When the reaction SiH2(g) + H* → SiH3* (insertion in a surface bond) at a surface Si atom on H-passivated Si(110) (A = 1.25 nm² per surface cell) is calculated with HSE06-D3(BJ)//r2SCAN+rVV10 (remark: not checked against measurements; a structure isn't fully relaxed), the pre-reaction adsorption energy, negative when bound is -1.22 eV and the product energy referenced to the separated reactants is -2.95 eV.